1. diamond cubic Si in #227, Zn_Si, charge -1, spin 1/2, about Cs symmetry, nucleus: Si with 3 Si at 2.34 to 2.35 Å and 1 Zn at 2.50 Å, with the most spin: HSE06 (remark: the isotropic part lacks core polarization) A_iso(²⁹Si) -133 MHz, ²⁹Si anisotropic HFCC A_aniso (A∥ = A_iso + 2A_aniso) -40.6 MHz